DFT results

Crystal & Space group & Case & Functional & Remark & Result & experiment \\
\hline
indium gallium aluminum nitride In$_3$GaAlN$_5$ & R3m & biaxially strained by +3% in the (10-10) plane & DFT (r2SCAN) & - & lowest optical phonon at the zone centre (negative if imaginary) 58.46 cm⁻¹ & - \\
silver & - & - & DFT (PBEsol) & - & phonon-limited resistivity at 300 K 2 μΩ cm & resistivity = 1.59 μΩ cm (DC) \\
RhNiCu & P3m1 & - & optB88-vdW & - & energy of formation 0.1 eV/atom & - \\
Ba-Ca compound BaCa & Fd-3m & - & HISS+SOC & - & calculated band gap 0.0 eV & - \\
Cs$_2$SeCl$_4$Br$_2$ & I4/mmm & biaxially strained by +1.5% in the (001) plane & PET-OMat-S (machine-learned potential) & - & energy relative to the unstrained cell 0.729 meV/atom; mean in-plane stress, positive in tension 0.214 GPa & - \\
aluminum arsenate & Cmcm & - & hybrid DFT (HSE06) & - & calculated band gap 5.0 eV & - \\
potassium yttrium telluride KYTe$_2$ & R-3m & - & DFT (r2SCAN) & - & lattice constant a 4.492 Å; lattice constant c 24.52 Å; density 4.456 g/cm³; mean distance to the nearest neighbour 3.210 Å; mean distance from Y to its 6 nearest neighbours 3.109 Å & - \\
K$_2$Sr$_2$AsPO$_8$ & Amm2 & fixed Sr$_2$Ag$_2$AsPO$_8$ cell & DD-RSH-CAM+SOC & - & calculated band gap 8.7 eV & - \\
3R-WS2 & R3m & +1.5% biaxial strain in the (0001) plane & HLE16 & - & calculated smallest direct gap 1.521 eV & unstrained WS2 (3R, R3m): smallest direct gap = 2.06 eV (77 K, A exciton transition energy, exciton binding not added) \\
YInCO & R-3m & - & DFT (PBEsol) & - & mean electron mass 0.23 m_e & - \\
RbK2F3 & Immm & - & DFT (PBEsol) & doubtful & hole mass (harmonic mean over directions) 4.641 m_e & - \\
LiNa$_3$H$_4$Se$_4$ & P1 & - & optB88-vdW & doubtful: it includes the strain energy of another functional's geometry & energy of mixing from LiHSe and NaHSe in the Cc structure 5.756 meV/atom & - \\
tin indium bismuth selenide SnInBiSe & P3m1 & - & PET-OMAD-S+D3(BJ) (machine-learned potential) & - & shear modulus (Hill average) 13.23 GPa; Young's modulus (Hill average) 35.74 GPa; elastic constant C11 62.29 GPa; elastic constant C12 28.92 GPa; elastic constant C13 31.31 GPa; elastic constant C33 52.42 GPa & - \\
La2YO3 & C2/m & - & DFT (PBEsol) & - & density of states within about 0.4 eV of the Fermi level 0.414 states/eV per atom & - \\
calcium pyroantimonate & C2/m & - & hybrid DFT (HSE06) & - & calculated smallest direct gap 4.505 eV & - \\
GaIn$_2$Ni$_3$Co$_3$Hf$_3$ & Imm2 & - & DFT (PBEsol) & - & net moment 0.0 μB/atom & - \\